First-principles data

Within r2SCAN with HSE06 band edges, O_i in In2BaO4 (P21/m) (in the growth that favours it most) is found to have a defect formation energy of the +2 charge state for EF at the valence band edge of 0.48 eV.

Within r2SCAN+rVV10 with HSE06 band edges, V_C in C14H14N12O6Zn (P-1) (site 2i at 0.17 0.8 0.59, in equilibrium with the phases into which the crystal would decompose) (remark: Its formation energy is below zero at every Fermi level, so either the crystal takes up this defect in bulk, or a competing phase that would limit it isn't listed) is found to have a defect formation energy of the 0 charge state for EF at the valence band edge of -0.78 eV.

Interstitial Hg in MgHg3Te4 (P-43m) (in the growth that favours it most) was studied in r2SCAN+rVV10 with HSE06 band edges (remark: further charges may be stable), where its defect formation energy of the +2 charge state for EF at the valence band edge equals -0.30 eV, its defect formation energy of the +1 charge state for EF at the valence band edge equals 0.46 eV and its defect formation energy of the 0 charge state for EF at the valence band edge equals 1.22 eV.

Within r2SCAN with HSE06 band edges, Mn_Mg in MgBaO2 (P4/nmm) (in the growth that favours it most) is found to have a defect formation energy of the 0 charge state for EF at the valence band edge of 0.24 eV.

Within r2SCAN with HSE06 band edges, Cl_O in ZnBaO2 (P3121) (in the growth that favours it most) (remark: further charges may be stable) is found to have a defect formation energy of the +1 charge state for EF at the valence band edge of -1.10 eV.

Al on V's site in AlVO4 (P-1) (site 2i at 0.2 0.1 0.84, in the growth that favours it most) was studied in r2SCAN with HSE06 band edges, where its defect formation energy of the +1 charge state for EF at the valence band edge equals 2.60 eV, its defect formation energy of the -1 charge state for EF at the valence band edge equals 5.55 eV and its defect formation energy of the -2 charge state for EF at the valence band edge equals 8.11 eV.

Ba_Au in Ga2AuCuO4 (P-6m2) (in the growth that favours it most) was studied in r2SCAN with HSE06 band edges (remark: further charges may be stable), where its defect formation energy of the +1 charge state for EF at the valence band edge equals 1.68 eV and its defect formation energy of the 0 charge state for EF at the valence band edge equals 3.12 eV.

Within r2SCAN with HSE06 band edges, Ge_i in chalcopyrite BeGeAs2 (in the growth that favours it most) is found to have a defect formation energy of the +4 charge state for EF at the valence band edge of 4.05 eV, a defect formation energy of the +3 charge state for EF at the valence band edge of 3.62 eV and a defect formation energy of the +2 charge state for EF at the valence band edge of 3.05 eV.